Simulation summary

- La3Y13O24 (space group C2), at 600 K: r²SCAN cubic forces at classical thermal displacements percent of harmonic 21, four phonon percent of heat carrying phonons scattering 4, tunnelling percent of conductivity 20
- tetragonal Ta$_3$B$_2$ (space group P4/mbm, No. 127), at a temperature of 600 K: r²SCAN (remark: metallic, and in good metals electrons carry most of the heat; by r2SCAN, their part is 79 W/(m K) at 300 K; the lattice part leaves out scattering by electrons, so may be too high) lattice thermal conductivity 66 W/(m K), isotopically pure lattice thermal conductivity 66 W/(m K), lattice thermal conductivity in 100 nm grains 29 W/(m K), lattice thermal diffusivity 21 mm²/s, isochoric heat capacity 3.10 MJ/(m³ K), heat capacity weighted anharmonic linewidth percent of frequency 0.43